restructured clean β-Si3N4(0001) after N-to-F exchange of 1.3 N nm⁻² at 3 F per N removed, 1.50 nm² surface cell | r2SCAN+rVV10 (remark: a rebuilt layer, which a real surface needn't reach) | number of broken back bonds in the cell: 3
amorphous HfO2 with 7.5 oxygen atoms per nm² of its clean surface exchanged for chlorine at 2 Cl per O, 1.20 nm² surface cell | r2SCAN+rVV10 (remark: a rebuilt layer, which a real surface needn't reach; one patch of a glass that a learned potential made; the slab may be too thin) | number of broken back bonds in the cell: 5